1. NiSnS3 (R3m): r²SCAN+rVV10 DOS near EF (about ±0.2 eV) 0.464 states/eV per atom